Simulation summary

With r²SCAN+rVV10, we obtain for Tl3Y2USe6 in C2/m a formation energy from the elements of -1.47 eV per atom.